Simulation summary

Task: estimate the ωB97X-D3(BJ) result for gaseous Ti(SiH3)(OMe)3⁻ (doublet, anion of: trimethoxo(silyl)titanium).
Answer: zero-point energy correction 3.978 eV

Q: What does ωB97X-D3(BJ) give for gaseous InMe2(OSiH3) (name: dimethyl(siloxo)indium)?
A: The zero-point energy correction is 2.742 eV.